Calculated properties

YCu₂GeAs in #107 | r²SCAN+SOC | volume 17 Å³/atom
ordered Rb₀.₅K₀.₅H in #160 | MS2 | volume 24 Å³/atom
MnRuNiAl in #216 | mBEEF | volume 13 Å³/atom
BaWAs3 in C2/m, at 4.5 GPa | PBEsol | volume 25 Å³/atom
RbNa₂H₃ in #71, uniaxially strained by +1.5% along [001] | mBEEF | volume 19 Å³/atom
Cd3Zn2SeS3Te in Cm | optB88-vdW | volume 26 Å³/atom
YSc₃Ga₂N₆ in #10 | HSE06 | volume 11 Å³/atom
ScKTe₂ in #113 | MS-B86bl | volume 37 Å³/atom